PBEsol run on lanthanum hexaboride (Pm-3m, cubic), +3% shear, axes [110] and [001] finished: DOS within ~0.2 eV of E_F = 0.138 states/eV per atom
PBE run on face-centered cubic platinum finished: DOS within ~0.2 eV of E_F = 1.888 states/eV per atom, average electron speed at the Fermi level = 4.016 10⁵ m/s, G_VRH = 54.27 GPa, E_VRH = 151.7 GPa, C11 = 301.8 GPa, C12 = 218.3 GPa [observed: shear modulus = 61 GPa (fcc), Young's modulus = 170 GPa (fcc), C11 = 347 GPa (fcc), C12 = 250.7 GPa (fcc, 298 K)]
r2SCAN run on cobalt nickel silicide (CoNiSi4) (P4/mmm, tetragonal), +3% biaxial strain parallel to (001) finished: DOS within ~0.2 eV of E_F = 0.162 states/eV per atom
PBE run on intermetallic TiCoZn2 (P4/mmm, tetragonal) finished: DOS within ~0.2 eV of E_F = 0.901 states/eV per atom, average electron speed at the Fermi level = 2.982 10⁵ m/s
LDA run on Mn5Co3N2 (Pmm2), +1.2% shear strain between [010] and [100] (remark: doubtful) finished: DOS within ~0.2 eV of E_F = 0.811 states/eV per atom, spin polarization around the Fermi energy = 30.33 %, maximum spin magnetic moment on a single atom = 2.613 μ_B, total energy per atom referenced to zero strain = 0.562 meV atom⁻¹, σ_shear = 1.546 GPa
PBE+D3(BJ) run on NbWS2Se2 (P-6m2, hexagonal), (0001)-plane biaxial strain: +2%, cell clamped out of plane finished: DOS within ~0.2 eV of E_F = 0.515 states/eV per atom, total energy per atom referenced to zero strain = 10.80 meV atom⁻¹, mean in-plane stress σ_∥ (positive = tensile) = 4.490 GPa
WC run on Nb3WS4Se4, two-dimensional crystal, uniaxially strained in-plane by +3%, normal to a shortest lattice vector, remaining dimensions unchanged finished: DOS within ~0.2 eV of E_F = 0.635 states/eV per atom
PBEsol run on calcium ruthenium trioxide (I4/mcm, tetragonal) finished: DOS within ~0.2 eV of E_F = 0.726 states/eV per atom, spin polarization around the Fermi energy = -28.32 %, maximum spin magnetic moment on a single atom = 0.176 μ_B
PBE run on hafnium tungsten selenide (HfWSe8) (P422, tetragonal) finished: DOS within ~0.2 eV of E_F = 0.294 states/eV per atom
PBEsol run on Ta2GeC (P-4m2) finished: DOS within ~0.2 eV of E_F = 0.638 states/eV per atom, average electron speed at the Fermi level = 3.252 10⁵ m/s
r2SCAN run on intermetallic CaZrPd4Bi2 (R-3m, rhombohedral) finished: DOS within ~0.2 eV of E_F = 0.225 states/eV per atom
PBE run on Ag2Hf2O5 (P4/mmm), on the lattice of Na2Hf2O5 (remark: doubtful) finished: DOS within ~0.2 eV of E_F = 0.057 states/eV per atom
PBE run on cubic perovskite BaNbO3 (Pm-3m), -3% biaxial strain in the (001) plane, other dimensions held finished: DOS within ~0.2 eV of E_F = 0.234 states/eV per atom, total energy per atom referenced to zero strain = 36.43 meV atom⁻¹, mean in-plane stress σ_∥ (positive = tensile) = -14.98 GPa
PBEsol run on KLaHfNbO6 (F-43m, cubic), P = 3 GPa finished: DOS within ~0.2 eV of E_F = 0.240 states/eV per atom
PBEsol run on CeSb (Fm-3m), -1% biaxial strain in the (001) plane (remark: doubtful) finished: DOS within ~0.2 eV of E_F = 3.148 states/eV per atom, spin polarization around the Fermi energy = 83.47 %
r2SCAN run on CSi7 (P-4m2, tetragonal) finished: DOS within ~0.2 eV of E_F = 0.025 states/eV per atom, G_VRH = 78.09 GPa, E_VRH = 189.8 GPa, C11 = 215.8 GPa, C12 = 43.93 GPa, C13 = 70.53 GPa
r2SCAN run on infinite-layer CaCuO2, +2.4% biaxial strain parallel to (001) finished: DOS within ~0.2 eV of E_F = 0.180 states/eV per atom, average electron speed at the Fermi level = 6.564 10⁵ m/s
PBEsol run on AuAg (Pm), +2.25% shear strain between [010] and [001] finished: DOS within ~0.2 eV of E_F = 0.258 states/eV per atom, total energy per atom referenced to zero strain = 0.702 meV atom⁻¹, σ_shear = 0.578 GPa
vdW-DF-cx run on TaWMoS6 (P3m1) finished: DOS within ~0.2 eV of E_F = 0.266 states/eV per atom
RPBE run on WVSe2Te2, two-dimensional crystal finished: DOS within ~0.2 eV of E_F = 0.479 states/eV per atom
PBEsol run on ruthenium silicide (Ru3Si) (Fm-3m, cubic) finished: DOS within ~0.2 eV of E_F = 1.337 states/eV per atom, average electron speed at the Fermi level = 2.366 10⁵ m/s, spin polarization around the Fermi energy = 7.99 %, maximum spin magnetic moment on a single atom = 0.951 μ_B
PBE run on cobalt nickel germanide (Co2NiGe6) (P-3m1, trigonal), cell parameters taken from Co2NiSi6 finished: DOS within ~0.2 eV of E_F = 0.235 states/eV per atom
LDA run on iron(II) fluoride (P42/mnm, tetragonal), +2% strain applied along the [110] axis (remark: not the ground state) finished: DOS within ~0.2 eV of E_F = 0.554 states/eV per atom, spin polarization around the Fermi energy = -100 %, maximum spin magnetic moment on a single atom = 3.397 μ_B [observed: unstrained FeF2 (P42/mnm): ordered moment = 4 μB (for Fe, 23 K)]
LDA run on TiMoGe2 (P-6m2) finished: DOS within ~0.2 eV of E_F = 0.554 states/eV per atom, average electron speed at the Fermi level = 3.758 10⁵ m/s
rVV10 run on Fe2PdMn (P3m1), -1% biaxial strain in the (0001) plane (remark: not the ground state; doubtful) finished: DOS within ~0.2 eV of E_F = 1.322 states/eV per atom, average electron speed at the Fermi level = 2.568 10⁵ m/s, spin polarization around the Fermi energy = -9.92 %, maximum spin magnetic moment on a single atom = 2.280 μ_B, total energy per atom referenced to zero strain = 3.154 meV atom⁻¹, mean in-plane stress σ_∥ (positive = tensile) = -4.358 GPa
r2SCAN+rVV10 run on vanadium niobium selenide (VNbSe4) (P-6m2, hexagonal) finished: DOS within ~0.2 eV of E_F = 0.501 states/eV per atom, spin polarization around the Fermi energy = 12.66 %, maximum spin magnetic moment on a single atom = 1.158 μ_B
r2SCAN run on intermetallic PtCuSn2 (P-3m1, trigonal), +1.6% biaxial strain parallel to (0001) finished: DOS within ~0.2 eV of E_F = 0.373 states/eV per atom, average electron speed at the Fermi level = 9.109 10⁵ m/s
r2SCAN run on hafnium zirconium nitride (HfZrN2) (P4/mmm, tetragonal), -2% strain applied along the [100] axis finished: DOS within ~0.2 eV of E_F = 0.296 states/eV per atom, average electron speed at the Fermi level = 10.42 10⁵ m/s, total energy per atom referenced to zero strain = 5.475 meV atom⁻¹, uniaxial normal stress (compression negative) = -7.593 GPa
RPBE run on nickel (Fm-3m, cubic), +1.6% strain applied along the [001] axis finished: DOS within ~0.2 eV of E_F = 1.675 states/eV per atom, average electron speed at the Fermi level = 2.781 10⁵ m/s, spin polarization around the Fermi energy = -80.40 %, maximum spin magnetic moment on a single atom = 0.648 μ_B [observed: unstrained Ni (fcc, Fm-3m): ordered moment = 0.6 μB (for Ni, 0 K, neutron diffraction)]
PBEsol run on CPb3 (P-4m2) finished: DOS within ~0.2 eV of E_F = 0.517 states/eV per atom, average electron speed at the Fermi level = 6.569 10⁵ m/s
LDA run on potassium tin oxide (KSnO3) (P4mm, tetragonal), +5.4% shear, axes [100] and [001] finished: DOS within ~0.2 eV of E_F = 0.989 states/eV per atom
vdW-DF-cx run on zinc germanium nitride (P-6m2, hexagonal), P = 0.5 GPa finished: DOS within ~0.2 eV of E_F = 0.390 states/eV per atom